{"compound": "H-terminated GaN(0001)", "system": "reaction Mg(C5H5)2(g) + H* → MgC5H5* + C5H6(g) (exchange with a surface group; the molecule's C atom bonds to the surface group's H atom, and the rest of the molecule stays on the surface) at a surface Ga atom, H on three top atoms in four, 1.05 nm² cell", "method": "rev-vdW-DF2//r2SCAN+rVV10", "remark": "not checked against measurements; other bonds change too", "pre-reaction adsorption energy, negative when bound [eV]": -0.91, "overall reaction energy, from separated reactants to separated products [eV]": 0.83, "reaction energy excluding product desorption (separated reactants to adsorbed products) [eV]": 0.16, "desorption energy of the volatile product [eV]": 0.67}
{"compound": "O interstitial in low-density amorphous InGaZnO4 (5.24 g/cm³)", "system": "at a site where it rests at charge 0 as a peroxide ion, with O bonded to Ga at 1.94 Å, Ga at 1.97 Å, and O bonded to Zn at 1.97 Å, In at 2.34 Å", "method": "HISS", "remark": "a learned potential made the glass; not checked against measurements, and a related check on crystals missed; one site in one model; includes a lasting rearrangement of the glass", "Ec − ε(0/2-) [eV]": 1.28, "ε(0/2-) − Ev [eV]": 2.25}
{"compound": "Si(111) with one H on each top Si atom", "system": "etch step (*Si)SiF3 → *SiF + SiF2(g) (SiF2 leaving), 1.15 nm² cell", "method": "RPBE//r2SCAN+rVV10", "remark": "r2SCAN+rVV10 missed its lab check on desorption", "energy change of reaction through to fully separated products [eV]": 1.62, "energy to desorb the gaseous product [eV]": -0.08}
{"compound": "amorphous In-Ga-Zn oxide (In:Ga:Zn = 1:2:1)", "system": "O atom (bonded to 2 In, 1 Ga and 1 Zn; 2.55 Å from the defect) at an O vacancy holding one H (charge +1; as H on metal; the missing O was bonded to 3 In and 1 Ga; nearest metals In at 1.9 Å, In at 2.5 Å, In at 2.6 Å, Ga at 2.7 Å and Zn at 3.0 Å)", "method": "r2SCAN", "remark": "such values missed their lab check; a learned potential made the glass; includes a lasting rearrangement of the glass", "nuclear quadrupole coupling constant C_Q of ¹⁷O [MHz]": -2.14, "electric field gradient asymmetry parameter": 0.78}
{"compound": "wurtzite AlN alloyed with Zn and V at 25% and 12.5% of the cation sites, respectively", "system": "stress-free, one quasi-random Al30Zn12V6N48 cell, lowest unconstrained path found for polarization reversal in 48 formula units", "method": "HSE06 on r2SCAN+rVV10 geometries", "remark": "not checked against measurements", "energy barrier to polarisation reversal, ΔEb [meV per formula unit]": 64.8}
{"compound": "H3PO4-mediated Ge–O cleavage of GeF3-OSiH3 in water (cluster model for the oxide of SiGe)", "system": "3 further explicit waters, etchant at 1 mol/L, associative path", "method": "ωB97M-V/SMD//B3LYP-D4", "remark": "this method missed its lab check", "gas-phase electronic term ΔE‡_gas of the Gibbs energy of activation at 25 °C [kJ/mol]": 67.8, "continuum solvation correction ΔΔG_solv to the free-energy barrier at 25 °C [kJ/mol]": -16.2, "ZPE correction to the activation free energy at 25 °C [kJ/mol]": 1.1, "thermal contribution to the activation enthalpy (excluding zero-point energy) at 25 °C [kJ/mol]": -1.6, "activation entropy term −TΔS‡ at 25 °C [kJ/mol]": 2.5}
{"compound": "gas-phase reaction WH6 → WH5 + H", "method": "PBE0-D3(BJ)", "d_reactant(W-H), leaving ligand [Å]": 1.700, "overall Wiberg-Mayer bond order between the leaving ligand and the rest of the complex": 0.92, "k_rel (relaxed force constant) of the bond undergoing dissociation [N/m]": 234, "Q_Bader(L), L = leaving ligand, reactant geometry [e]": -0.37, "non-ZPE-corrected dissociation energy to fragments in their unrelaxed geometries [kJ/mol]": 319}
{"compound": "α-quartz SiO2", "space_group": "P3221", "system": "Ge on Si's site next to P on Si's site, charge 0, spin 1/2, about C1 symmetry, nucleus: O with 1 Si at 1.60 Å and 1 Ge at 1.78 Å, 1.78 Å from the atom with the most spin, the higher in isotropic coupling's size of 2 such", "method": "DD-PBE0 on HSE06 geometries", "remark": "this charge is never the stable one", "¹⁷O A_iso [MHz]": -76.0, "A_dip(¹⁷O) (A∥ = A_iso + 2A_dip) [MHz]": -5.51, "¹⁷O quadrupole coupling constant [MHz]": -6.39, "∫(ρ↑ − ρ↓) dV over the atom's Voronoi cell [electrons]": 0.037}
{"compound": "the gas-phase dissociative electron attachment e⁻ + HfCl(OH) → Hf(OH) + Cl⁻", "method": "B2GP-PLYP-D3(BJ)//ωB97X-D3(BJ)", "remark": "not checked against measurements; the spin-orbit correction may lower a closed shell slightly too much", "0 K thermochemical threshold energy [eV]": 1.73}
{"compound": "the gas-phase reaction ReCp(CO)2(py) → ReCp(CO)2 + pyridine", "system": "py: pyridine", "method": "a collision-limit estimate on r2SCAN-D4//PBE0-D3(BJ)", "remark": "not checked against measurements", "upper bound on log10(k∞/s⁻¹) at 200 °C": -2.6, "upper bound on log10(k∞/s⁻¹) at 300 °C": 1.2, "upper bound on log10(k∞/s⁻¹) at 400 °C": 3.8}
{"compound": "amorphous Al2O3 with 7.2 OH/nm²", "system": "reaction [CHO2]* + MoO2Cl2 → Cl* + [CHO2]MoO2Cl* at a full inhibitor layer of HCOOH (bound by HCOOH + OH* → CHO2* + H2O; 4.5 per nm²), 1.11 nm² cell", "method": "HSE06-D3(BJ)//r2SCAN+rVV10", "remark": "not checked against measurements; an unconfirmed saddle; one patch of a glass that a learned potential made; the slab has a lower form", "ΔE‡ relative to the separated reactants [eV]": 0.37, "activation barrier from the adsorbed state [eV]": 1.47}
{"compound": "t-HfO2 (101) slab in vacuum (P42/nmc, 6 cation layers)", "system": "indexed on a 3.6 × 3.6 × 5.2 Å cell, 1×2 cell, bare, doped with 2 Y for Hf and 1 O vacancy per 89 Å² cell, dopants in the outermost cation layer", "method": "r2SCAN+rVV10", "remark": "not checked against measurements; the doped film is only metastable; the k-mesh can miss a band edge", "depth of the valence band maximum below the vacuum level of the face near the dopants [eV]": 7.05, "IP (far surface) [eV]": 7.19, "surface electron affinity on the side of the slab closer to the dopants [eV]": 2.13, "electron affinity Eea of the film face away from the dopants [eV]": 2.27, "calculated energy gap (counting any surface states) [eV]": 4.92}